Computed values

[DFT-PBEsol] cluster of 4 Ni atoms on the bare MgO(100) surface, unreacted with the surface (remark: the same calculation in r2SCAN+rVV10 missed its lab check): energy of the heaped or upright form less the flat-lying form = -0.47 eV